Task: estimate the DFT (r2SCAN) result for RbLi3S2 in C2/m.
Answer: formation energy -1.43 eV per atom

Task: estimate the OFR2 result for C1 Fe1 La1 N1 in P4/nmm, No. 129.
Answer: formation energy -0.71 eV per atom

Task: estimate the PBEsol+D3(BJ) result for Al3 As4 In3 P2 in P3m1, No. 156 (remark: doubtful: it includes the strain energy of another functional's geometry).
Answer: formation energy -0.25 eV per atom

Q: What does DFT (r2SCAN) give for Sc2SbSe in Pmmn?
A: The formation energy is -1.48 eV per atom.

Task: estimate the DFT-LDA result for SiSe in Fm-3m.
Answer: formation energy -0.01 eV per atom

Task: estimate the SevenNet-l3i5 (machine-learned potential) result for Cu3 Fe1 in I4/mmm, No. 139.
Answer: formation energy 0.15 eV per atom

Q: What does DFT (PBEsol) give for As2 B2 Ga1 N1 in P3m1, No. 156?
A: The formation energy is -0.21 eV per atom.

Task: estimate the SevenNet-l3i5 (machine-learned potential) result for Al3 Mg4 Rh8 Si1 in Pm-3m, No. 221.
Answer: formation energy -0.84 eV per atom

Task: estimate the DFT (r2SCAN) result for C1 Mn2 Zn1 in R-3m, No. 166.
Answer: formation energy -0.11 eV per atom

Q: What does r2SCAN+rVV10 give for W4Fe in I4/m (remark: doubtful: it includes the strain energy of another functional's geometry)?
A: The formation energy is 0.16 eV per atom.

Task: estimate the MS0 result for NaAgIn2Se4 in Aem2 (remark: doubtful: it includes the strain energy of another functional's geometry).
Answer: formation energy -0.60 eV per atom

Q: What does hybrid DFT (HSE06) give for Ga5 In1 P3 Sb3 in P3m1, No. 156 (remark: doubtful: it includes the strain energy of another functional's geometry)?
A: The formation energy is -0.24 eV per atom.

Task: estimate the revTPSS result for As1 Ga4 N2 P1 in P3m1, No. 156 (P3m1 order with 10% unlike pairs) (remark: doubtful: it includes the strain energy of another functional's geometry).
Answer: formation energy -0.13 eV per atom

Q: What does r2SCAN+D3(BJ) give for As4Se5 in P21/m?
A: The formation energy is -0.10 eV per atom.

Task: estimate the RPA@r2SCAN result for ordered Sr0.5Ba0.5O2 in C2/m, No. 12.
Answer: formation energy -2.14 eV per atom

Q: What does hybrid DFT (HSE06) give for As4 Ca3 In2 in C2/m, No. 12?
A: The formation energy is -0.86 eV per atom.

Q: What does GAM give for delafossite YCuO2 in R-3m, No. 166?
A: The formation energy is -2.10 eV per atom.

Task: estimate the DFT (r2SCAN) result for Ba1 O6 Os1 Pt1 in P-31c, No. 163 (remark: doubtful).
Answer: formation energy -1.45 eV per atom

Q: What does WC give for Bi1 Cl6 Ga1 in R-3, No. 148 (remark: doubtful: it includes the strain energy of another functional's geometry)?
A: The formation energy is -1.00 eV per atom.

Q: What does hybrid DFT (HSE06) give for N1 Sc3 Zn1 in Cmcm, No. 63?
A: The formation energy is -0.97 eV per atom.

Q: What does PET-OMat-S (machine-learned potential) give for ordered Hf0.8Zr0.2Mn in P4/mmm, No. 123?
A: The formation energy is -0.15 eV per atom.

Task: estimate the BLYP result for Rh2AgGe in Pm-3m.
Answer: formation energy -0.08 eV per atom

Task: estimate the DFT (r2SCAN) result for Ir1 Pd5 Si3 in I-4m2, No. 119.
Answer: formation energy -0.66 eV per atom

Q: What does BEEF-vdW give for Fe2 Ge3 Mn1 in Cmmm, No. 65?
A: The formation energy is -0.10 eV per atom.